First-principles data

Within r2SCAN+rVV10, the reaction Ru(chd)(CO)3 → Ru(chd)(CO)2* + CO* (Ru(chd)(CO)3 = tricarbonyl(1,3-cyclohexadiene)ruthenium) at a full inhibitor layer of acetic acid (bound by AcOH → C2H3O2* + ½ H2; 6.7 per nm²), less one molecule per cell, on clean Cu(111) (1.48 nm² cell) (remark: an unconfirmed saddle) is found to have a r‡(Ru–C) for the reacting atoms of 2.72 Å and a r‡(C–Cu) for the reacting atoms of 3.86 Å.

Within r2SCAN+rVV10, the reaction Ru(tmm)(CO)3 → Ru(tmm)(CO)2* + CO* (Ru(tmm)(CO)3 = tricarbonyl(trimethylenemethane)ruthenium) at a full inhibitor layer of aniline (bound by aniline → C6H6N* + ½ H2; 3.4 per nm²), less one molecule per cell, on W-terminated WC(0001), bare (0.88 nm² cell) (remark: a spectator ligand has slipped on or left its metal; the layer has a lower form) is found to have a r‡(Ru–C) for the reacting atoms of 2.73 Å and a r‡(C–W) for the reacting atoms of 2.18 Å.

Within r2SCAN+rVV10, the reaction Ru(tmm)(CO)3 → Ru(tmm)(CO)2* + CO* (Ru(tmm)(CO)3 = tricarbonyl(trimethylenemethane)ruthenium) at a full inhibitor layer of (dimethylamino)trimethylsilane (bound by SiMe3(NMe2) → SiC5H14N* + ½ H2; 1.9 per nm²) on clean Ir(111) (1.59 nm² cell) (remark: the inhibitors move aside, over an unknown barrier) is found to have a r‡(Ru–C) for the reacting atoms of 2.71 Å, a r‡(Ru–Ir) for the reacting atoms of 2.74 Å and a r‡(C–Ir) for the reacting atoms of 1.86 Å.